{"compound": "Hf2Ga3/InGaP2(110) contact", "method": "r2SCAN with HSE06 band edges", "remark": "this method failed its lab check", "electron barrier [eV]": 0.78, "hole barrier [eV]": 0.95}
{"compound": "monolayer MoTe2 on Ni(111)", "method": "r2SCAN+rVV10 with HSE06 band edges", "remark": "this method failed a lab check: a barrier's change between two contacts, against spectra", "electron barrier [eV]": 0.697, "hole barrier [eV]": 0.679}
{"compound": "P4/mmm CoPt(100) on Fm-3m CeO2(110)", "method": "r2SCAN+rVV10 with HSE06 band edges", "remark": "this method failed a lab check: a barrier's change between two metals on one substrate", "electron barrier [eV]": 0.76, "hole barrier [eV]": 2.71}
{"compound": "erbium monosilicide/InAlP2(110) contact", "method": "r2SCAN with HSE06 band edges", "remark": "this method failed a lab check: a barrier's change between two contacts on one III–V crystal; this method failed a lab check: a barrier's change between two nitrides or other such compounds on Si or Ge; 4f levels left out", "electron barrier [eV]": 0.92, "hole barrier [eV]": 1.32}
{"compound": "R-3c Ni3C(11-23) on P2/c InNbO4(010)", "method": "r2SCAN+rVV10 with HSE06 band edges", "remark": "this method failed a lab check: a barrier's change between two metals on one substrate", "electron barrier [eV]": 1.28, "hole barrier [eV]": 3.59}
{"compound": "CsCl-type TbZn(110)/hexagonal gallium(II) sulfide (0001) interface", "method": "r2SCAN+rVV10 with HSE06 band edges", "remark": "this method failed a lab check: a barrier's change between two metals on one substrate; 4f levels left out", "electron barrier [eV]": 0.78, "hole barrier [eV]": 1.50}
{"compound": "L12 CuAu3(100)/hexagonal potassium antimonide (10-11) interface", "method": "r2SCAN+rVV10 with HSE06 band edges", "remark": "this method failed a lab check: a barrier's change between two metals on one substrate", "electron barrier [eV]": -0.19, "hole barrier [eV]": 1.06}
{"compound": "antimony(0001)–potassium magnesium fluoride (110) interface", "method": "r2SCAN+rVV10 with HSE06 band edges", "electron barrier [eV]": 3.91}
{"compound": "4H-SiC with an a-Nb0.6Dy0.4O2.1 overlayer", "method": "r2SCAN with hybrid band edges", "remark": "a learned potential made the glass; this method failed a lab check: barrier for electrons; 4f levels left out", "electron barrier [eV]": -0.291}
{"compound": "P-6m2 TaN(11-20) on P-3m1 MgAl2C2(0001)", "method": "r2SCAN+rVV10 with HSE06 band edges", "remark": "this method failed a lab check: a barrier's change between two metals on one substrate", "electron barrier [eV]": 1.47, "hole barrier [eV]": 1.05}
{"compound": "Ni(111) on CaMoO4(001) (scheelite structure)", "method": "r2SCAN+rVV10 with HSE06 band edges", "electron barrier [eV]": 0.68}
{"compound": "diplatinum silicide/Ga2AsSb(110) contact", "method": "r2SCAN with HSE06 band edges", "remark": "this method failed a lab check: a barrier's change between two contacts on one III–V crystal; this method failed a lab check: a barrier's change between two nitrides or other such compounds on Si or Ge", "electron barrier [eV]": 0.12, "hole barrier [eV]": 0.29}
{"compound": "α2-Ti3Al(0001)/trigonal zirconium diselenide (0001) interface", "method": "r2SCAN+rVV10 with HSE06 band edges", "remark": "this method failed a lab check: a barrier's change between two metals on one substrate", "electron barrier [eV]": 0.12, "hole barrier [eV]": 0.72}
{"compound": "P63/mmc RhTe(10-10) on Fd-3m C(110)", "method": "r2SCAN+rVV10 with HSE06 band edges", "remark": "this method failed a lab check: a barrier's change between two metals on one substrate", "electron barrier [eV]": 4.02, "hole barrier [eV]": 1.28}
{"compound": "antimony(0001)–gallium nitride (11−20) interface", "method": "r2SCAN+rVV10 with HSE06 band edges", "electron barrier [eV]": 1.45}
{"compound": "rutile iridium oxide (100)/palmierite-type strontium orthovanadate (01-12) interface", "method": "r2SCAN+rVV10 with HSE06 band edges", "remark": "this method failed a lab check: a barrier's change between two metals on one substrate", "electron barrier [eV]": 2.57, "hole barrier [eV]": 2.66}
{"compound": "hexagonal Ta2GaC(0001)/monoclinic vanadium pentoxide (001) interface", "method": "r2SCAN+rVV10 with HSE06 band edges", "remark": "this method failed a lab check: a barrier's change between two metals on one substrate", "electron barrier [eV]": 0.23, "hole barrier [eV]": 2.60}
{"compound": "Nb4N5/silicon(111) contact", "method": "r2SCAN with HSE06 band edges", "remark": "this method failed its lab check", "electron barrier [eV]": 0.52, "hole barrier [eV]": 0.60}
{"compound": "Ga(010) on BeO(11−20) (wurtzite structure)", "method": "r2SCAN+rVV10 with HSE06 band edges", "electron barrier [eV]": 4.80}
{"compound": "P63/mmc ZrNi3(0001) on Fm-3m ZrO2(111)", "method": "r2SCAN+rVV10 with HSE06 band edges", "remark": "this method failed a lab check: a barrier's change between two metals on one substrate", "electron barrier [eV]": 1.08, "hole barrier [eV]": 3.92}
{"compound": "yttrium dicarbide/Cd2SeTe(001) contact", "method": "r2SCAN with HSE06 band edges", "remark": "this method failed its lab check", "electron barrier [eV]": -0.34, "hole barrier [eV]": 1.43}
{"compound": "tetragonal trinickel phosphide (110)/monoclinic arsenic triselenide (010) interface", "method": "r2SCAN+rVV10 with HSE06 band edges", "remark": "this method failed a lab check: a barrier's change between two metals on one substrate", "electron barrier [eV]": 1.13, "hole barrier [eV]": 0.84}
{"compound": "GdSi2 on Si(001), with segregated Ti", "method": "r2SCAN with HSE06 band edges", "remark": "this method failed its lab check; 4f levels left out", "electron barrier [eV]": 0.42, "hole barrier [eV]": 0.70}
{"compound": "Ho on AlGaAs2(001)", "method": "r2SCAN with HSE06 band edges", "remark": "this method failed a lab check: a barrier's change between two contacts on one III–V crystal; this method failed a lab check: a barrier's change between two nitrides or other such compounds on Si or Ge; 4f levels left out", "electron barrier [eV]": 0.32, "hole barrier [eV]": 1.42}
{"compound": "Au on InP(001)", "method": "r2SCAN with HSE06 band edges", "remark": "this method failed a lab check: a barrier's change between two contacts on one III–V crystal; this method failed a lab check: a barrier's change between two nitrides or other such compounds on Si or Ge", "electron barrier [eV]": 0.50, "hole barrier [eV]": 0.84, "experiment": "Au on InP: Schottky barrier for electrons = 0.52 eV (298 K, vacuum-cleaved surface, photoresponse), Schottky barrier for holes = 0.76 eV (p-type)"}
{"compound": "hafnium nitride/boron phosphide (001) contact", "method": "r2SCAN with HSE06 band edges", "remark": "this method failed a lab check: a barrier's change between two contacts on one III–V crystal; this method failed a lab check: a barrier's change between two nitrides or other such compounds on Si or Ge", "electron barrier [eV]": 1.25, "hole barrier [eV]": 0.70}
{"compound": "hexagonal tungsten diboride (0001)/chalcopyrite-type CuPN2(100) interface", "method": "r2SCAN+rVV10 with HSE06 band edges", "remark": "this method failed a lab check: a barrier's change between two metals on one substrate", "electron barrier [eV]": 2.19, "hole barrier [eV]": 1.10}
{"compound": "tetragonal TaMoN(001)/tetragonal zinc diphosphide (001) interface", "method": "r2SCAN+rVV10 with HSE06 band edges", "remark": "this method failed a lab check: a barrier's change between two metals on one substrate", "electron barrier [eV]": 0.82, "hole barrier [eV]": 1.31}
{"compound": "PdSn3/4H-SiC(0001) contact", "method": "r2SCAN with HSE06 band edges", "remark": "this method failed its lab check", "electron barrier [eV]": 1.58, "hole barrier [eV]": 1.56}
{"compound": "AuGa on Ga2AsSb(110)", "method": "r2SCAN with HSE06 band edges", "remark": "this method failed its lab check", "electron barrier [eV]": 0.25, "hole barrier [eV]": 0.16}
{"compound": "cubic thorium mononitride (100)/orthorhombic ScAlN2(010) [wurtzite (10-10)] interface", "method": "r2SCAN+rVV10 with HSE06 band edges", "remark": "this method failed a lab check: a barrier's change between two metals on one substrate", "electron barrier [eV]": 1.45, "hole barrier [eV]": 2.76}
{"compound": "Ti3Sb on 6H-SiC(000-1)", "method": "r2SCAN with HSE06 band edges", "remark": "this method failed its lab check", "electron barrier [eV]": 0.67, "hole barrier [eV]": 2.24}